Calculated properties

crystal, symmetry, system, theory, result
Br₃Li₆N, Ibca, "Li self-interstitial, in the growth that favours it most", r2SCAN with HSE06 band edges, charge-state +1 formation energy (E_F at the VB maximum) -2.17 eV; charge-state 0 formation energy (E_F at the VB maximum) 1.23 eV
HfO₈Zr₃, I4̄2m, "H in an interstitial position, in the growth that favours it most", r2SCAN with HSE06 band edges, charge-state +1 formation energy (E_F at the VB maximum) -1.74 eV; charge-state -1 formation energy (E_F at the VB maximum) 6.21 eV